Simulation summary

HSEsol gives AlCu2BSe4 [I-4] (+3% uniaxial strain along [001]) a V/N of 19.0 Å³/atom. SevenNet-0 (machine-learned potential) gives Ta2CaBa2O8 [R-3m] a V/N of 17.4 Å³/atom. DFT (LDA) predicts that In2AsAlSb4 [Pm] has a V/N of 31.7 Å³/atom. DFT (PBEsol) gives YNaAs2O7 [C2] a V/N of 14.4 Å³/atom. PET-OMat-S (machine-learned potential) predicts that Al4ScSb5 [I-4] has a V/N of 31.5 Å³/atom. PET-OMAD-S (machine-learned potential) predicts that Al3Pt4Ge [Pm] has a V/N of 15.7 Å³/atom. SCAN+rVV10 predicts that double perovskite NbScBa2O6 has a V/N of 13.9 Å³/atom. sX-LDA predicts that GaLa3O [Pm-3m] has a V/N of 24.4 Å³/atom.